* amorphous oxide of Ga and Zn in the atomic ratio 5:1, Ga atom (bonded to 4 O at 1.82 to 1.95 Å), defect-free quenched configuration #3: DFT (r2SCAN) (remark: such values missed their lab check; a learned potential made the glass) quadrupole interaction constant C_Q of the ⁷¹Ga nucleus 24.0 MHz, electric-field-gradient (EFG) asymmetry η 0.27
* C₆H₄O₂²⁻ coordination to aqueous [Sc(C₆H₄O₂)(H₂O)₄]⁺ forming [Sc(C₆H₄O₂)₂(H₂O)₂]⁻ with loss of 2 H₂O, ligand, in any protonation state: catecholate: ωB97M-V/SMD//B3LYP-D4 with no outer waters (remark: this method missed its lab check; the method's mean absolute error on like measurements is 9.3 log units) log10 of the stability constant at 25 °C 27.3, ΔrG⦵(25 °C) -155.9 kJ/mol
* bilayer of α-In2Se3-type Al2Te3 (fourfold side down) on α-In2Se3-type Al2Te3 (fourfold side up) sliding from AcBbA BaAcB to AcBbA CbBaC stacking, stacking listed bottom to top, anions in uppercase: optB86b-vdW (remark: not checked against measurements; sensitive to the choice of valence shells; a change to the β form may be easier than sliding) sliding barrier (out of AcBbA CbBaC stacking) 22.62 meV per unit cell, sliding barrier per area (out of AcBbA CbBaC stacking) 1.562 meV/Å², sliding barrier (out of AcBbA BaAcB stacking) 16.62 meV per unit cell
* the reaction Al(C2H5)F* → AlF* + C2H5* on Al-terminated Ni2Al3(10-11): r²SCAN+rVV10//rev-vdW-DF2 (remark: this method puts whole depositions too far uphill) energy of reaction with all species adsorbed separately -0.26 eV
* m-ZrO₂, Fe atom occupying a Zr lattice site, q = -1, spin state 2S = 5: DFT (r2SCAN) Fe–O distance to the 2 nearest O neighbors 1.96 Å, Fe–O bond-stretching force constant (2 nearest O neighbours) 4.1 eV/Å², 3rd shortest Fe–O interatomic distance 2.08 Å, k_stretch(Fe–O) for the 3rd nearest O 1.3 eV/Å², Fe–O distance (4th nearest O atom) 2.16 Å, bond-stretching force constant k between Fe and its 4th closest O atom -0.8 eV/Å²
* Ru in P63/mmc, free-standing 0.68 nm thick (11-20) film, 5 atomic layers, with 5 F atoms/nm² adsorbed in an ordered layer on the top face, 300 K, current along [0001]: PBEsol on rescaled r²SCAN geometries (remark: not checked against measurements; functionals differ widely on its moments) ballistic Landauer conductance per unit width at μ − EF = -0.2 eV 7.80 G₀/nm, ballistic Landauer conductance per unit width at μ − EF = -0.1 eV 8.68 G₀/nm, ballistic Landauer conductance per unit width at μ − EF = +0.1 eV 9.31 G₀/nm, ballistic Landauer conductance per unit width at μ − EF = +0.2 eV 9.51 G₀/nm
* rupture of the Si–N linkage upon OH⁻ attack on Si(OH)₃–NHSiH₃ (a molecular model of silicon nitride) in aqueous media, 4 additional explicit water molecules, 1 M etchant, associative mechanism: PBE0-D3(BJ)/SMD//B3LYP-D4 (remark: this method missed its lab check; in ωB97M-V/SMD it lies below a neighboring minimum, so is no barrier from that side) Gibbs free energy of TS3 (Si-N bond cleavage and H transfer) relative to the separated reactants at 25 °C 28.7 kJ/mol
* β-Si₃N₄(0001) with 6.0 NH₂/nm² and 6.0 NH/nm², band of the antisymmetric Si-N stretch of N bonded to Hf and two Si (one mode per cell) at the reacting site after the step N-H* + HfI4 → N-HfI3* + HI, 1.5 nm² per periodic cell: rev-vdW-DF2 (remark: such values missed their lab check in r2SCAN+rVV10; the product may have lower forms) harm. freq. 1019 cm⁻¹
* neutral complex [Zr(C₆H₁₂NO₃)(OH)(H₂O)] in water, octahedral, singlet, ligand bound by 3 alcohol O and 1 amine N; ligand, in any protonation state: triethanolamine: ωB97M-V/SMD//B3LYP-D4 with 12 explicit outer waters net IAO charge on the outer-sphere waters -0.26 e
* amorphous SiO₂ with a surface OH density of 4.1 nm⁻², reaction O-H* + (O)2Zr(NEtMe)2* → (O)3Zr(NEtMe)* + HNEtMe (later ligand exchange; following O-H* + Zr(NEtMe)4 → O-Zr(NEtMe)3* + HNEtMe and then O-H* + O-Zr(NEtMe)3* → (O)2Zr(NEtMe)2* + HNEtMe; the grafted Zr is bonded to two O of the surface), A_cell = 1.45 nm²: r²SCAN+rVV10 (remark: may be largely strain; one patch of a glass that a learned potential made) ΔZPE (reactants → separated products) 0.03 eV
* amorphous oxide of In and Zn in the atomic ratio 1:5, O atom (bonded to 3 In and 1 Zn at 1.94 to 2.55 Å), defect-free quenched configuration #3: DFT (r2SCAN) (remark: such values missed their lab check; a learned potential made the glass) ¹⁷O quadrupole coupling constant (C_Q) 3.18 MHz, electric-field-gradient (EFG) asymmetry η 0.34
* RuH₂(PF₃)₄* dissociation to RuH(PF₃)₄* + H* over Al-precovered, Al-terminated RuAl(100) (14.9 adatoms/nm²), slab cell with a surface area of 1.61 nm²: optB88-vdW//rev-vdW-DF2 (remark: the same calculation in rev-vdW-DF2 missed its lab check on clean surfaces' barriers; the layer is metastable) Ea from the adsorbed reactant 0.28 eV, ETS − E(gas-phase reactant) -0.56 eV
* gas-phase silylation reaction SiH₂I₂ + SiHCl₃ → SiH₂ISiCl₃ + HI: r²SCAN-D4//ωB97X-D3(BJ) (remark: not checked against measurements) enthalpy of reaction at 298 K 71.9 kJ/mol
* rock-salt MgO:(B,N) with 2 B_Mg and 2 N_O in 16 formula units, lowest arrangement found, stress-free, space group Cc, pseudocubic axes a ≤ b ≤ c: PBEsol on r²SCAN+rVV10 geometries (remark: not checked against measurements; the rock-salt cell is probably only metastable) average magnesium Born charge along a 1.99 e, avg. Mg Born effective charge (BEC, bb component) 1.97 e, average c-axis Born charge of magnesium 1.97 e, average boron Born charge along a 1.73 e, avg. B Born effective charge (BEC, bb component) 2.21 e, average c-axis Born charge of boron 2.04 e
* free-standing Hf₀.₅Zr₀.₅O₂ slab (parent phase: polar orthorhombic Pca21, orientation: (100), cation layers: 6), polar axis c, Hf and Zr in alternating planes, 1×2 cell, bare, doped with 2 Lu for Hf and 1 O vacancy per 51 Å² cell, dopants in the second cation layer at the face with the lower vacuum level before doping: r²SCAN+rVV10 (remark: not checked against measurements; the doped film is only metastable) Lu substitution energy, bixbyite-structure Lu₂O₃ consumed and monoclinic HfO₂ produced 0.476 eV per Lu, vacuum-level shift on doping at the face where the level was initially higher minus that at the face where it was initially lower -0.52 eV
* CH3C(CH2)NH2 adsorbed on Al/Cu-terminated θ-CuAl2(101): detailed balance with unit sticking on r²SCAN+rVV10//rev-vdW-DF2 (remark: the same calculation in rev-vdW-DF2 missed its lab check on binding energies) lg(k_des/s⁻¹) at T = 200 °C 4.8, lg(k_des/s⁻¹) at T = 300 °C 6.8, lg(k_des/s⁻¹) at T = 400 °C 8.2